DFT results

amorphous Al2O3 with 7.2 OH per nm², reaction [C6H5N]H* + AlMe3 → [C6H5N]AlMe2* + CH4 (AlMe3 = trimethylaluminium) at a full inhibitor layer of aniline (bound by aniline + OH* → C6H6N* + H2O; 4.5 per nm²), 1.11 nm² cell, gas at 10 Pa by transition-state theory on optB88-vdW//r2SCAN+rVV10 (remark: not checked against measurements; one patch of a glass that a learned potential made; the slab has a lower form; with estimated vibrations) -> log10 of the first-order rate constant for reaction of the adsorbed species, in s⁻¹, at 250 °C -7.5
clean Ru(0001), reaction [C4H10O3P]H* + Ru(EtCp)(dmpd) → [C4H10O3P]Ru(EtCp)* + Hdmpd (Ru(EtCp)(dmpd) = (2,4-dimethylpentadienyl)(ethylcyclopentadienyl)ruthenium) at a full inhibitor layer of butylphosphonic acid (bound by BuPO3H2 → PC4H10O3* + ½ H2; 5.7 per nm²), less one molecule per cell,, 1.57 nm² cell, gas at 10 Pa by transition-state theory on rev-vdW-DF2//r2SCAN+rVV10 (remark: not checked against measurements; from a constrained structure, not a true saddle; the reference layer relaxed to a lower form; with estimated vibrations) -> log10 of the first-order rate constant for reaction of the adsorbed species, in s⁻¹, at 250 °C -26.7
clean Mo(110), reaction MoCl5 → MoCl4* + Cl* at a full inhibitor layer of butylamine (bound by BuNH2 → C4H10N* + ½ H2; 5.9 per nm²), less one molecule per cell,, 1.54 nm² cell, gas at 10 Pa by transition-state theory on optB88-vdW//r2SCAN+rVV10 (remark: not checked against measurements; from a constrained structure, not a true saddle; the adsorbed precursor is ionized, so this holds only at about one per cell; the rate leaves out the wait in a deeper state, so may be far too fast; the top may be a constrained point on the way into the layer; with estimated vibrations) -> log10 of the first-order rate constant for reaction of the adsorbed species, in s⁻¹, at 400 °C 6.3
clean W(110), reaction Hf(NMe2)4 → Hf(NMe2)3* + NMe2* (Hf(NMe2)4 = tetrakis(dimethylamido)hafnium) at a full inhibitor layer of hexanethiol (bound by HexSH → C6H13S* + ½ H2; 6.1 per nm²), less one molecule per cell,, 1.48 nm² cell, gas at 10 Pa by transition-state theory on rev-vdW-DF2//r2SCAN+rVV10 (remark: not checked against measurements; from a constrained structure, not a true saddle; the reference layer relaxed to a lower form; with estimated vibrations) -> log10 of the first-order rate constant for reaction of the adsorbed species, in s⁻¹, at 250 °C -62.2
hydroxylated monoclinic ZrO2(-111) facet bearing 4.5 bridging OH groups per square nanometer, reaction O-H* + HfCl4 → O-HfCl3* + HCl at a full inhibitor layer of (dimethylamino)trimethylsilane (bound by SiMe3(NMe2) + H* → SiC3H9* + C2H7N; 3.0 per nm²), 1.33 nm² cell, gas at 10 Pa by transition-state theory on HSE06-D3(BJ)//r2SCAN+rVV10 (remark: not checked against measurements; a higher saddle may lie on the way; from a constrained structure, not a true saddle; the true top may be higher; with estimated vibrations) -> log10 of the first-order rate constant for reaction of the adsorbed species, in s⁻¹, at 250 °C 2.4
a-HfO2 slab with 6.7 surface OH per nm², reaction [C5H7O2]* + Ru(EtCp)2 → EtCp* + [C5H7O2]Ru(EtCp)* (Ru(EtCp)2 = bis(ethylcyclopentadienyl)ruthenium) at a full inhibitor layer of acetylacetone (enol) (bound by Hacac + OH* → C5H7O2* + H2O; 3.3 per nm²), 1.19 nm² cell, gas at 10 Pa by transition-state theory on ωB97M-V//r2SCAN+rVV10 (remark: not checked against measurements; crowded by its periodic images; from a constrained structure, not a true saddle; one patch of a glass that a learned potential made; with estimated vibrations) -> log10 of the first-order rate constant for reaction of the adsorbed species, in s⁻¹, at 250 °C -34.8
clean Cu(111), reaction Ru(tmm)(CO)3 → Ru(tmm)(CO)2* + CO* (Ru(tmm)(CO)3 = tricarbonyl(trimethylenemethane)ruthenium) at a full inhibitor layer of CF3COOH (bound by CF3COOH → C2O2F3* + ½ H2; 6.1 per nm²), less one molecule per cell,, 1.48 nm² cell, gas at 10 Pa by transition-state theory on rev-vdW-DF2//r2SCAN+rVV10 (remark: not checked against measurements; a surface atom is drawn up, over an unknown barrier; an unconfirmed saddle; the inhibitors move aside, over an unknown barrier; with estimated vibrations) -> log10 of the first-order rate constant for reaction of the adsorbed species, in s⁻¹, at 250 °C -7.4
amorphous WO3 with 4.1 OH per nm² (a model of tungsten's native oxide), reaction O-[C3H9Si]* + MoCl5 → O-MoCl4* + [C3H9Si]Cl at a full inhibitor layer of (dimethylamino)trimethylsilane (bound by SiMe3(NMe2) + H* → SiC3H9* + C2H7N; 2.7 per nm²), less one molecule per cell,, 1.46 nm² cell, gas at 10 Pa by transition-state theory on rev-vdW-DF2//r2SCAN+rVV10 (remark: not checked against measurements; an unconfirmed saddle; one patch of a glass that a learned potential made; with estimated vibrations) -> log10 of the first-order rate constant for reaction of the adsorbed species, in s⁻¹, at 400 °C -6.6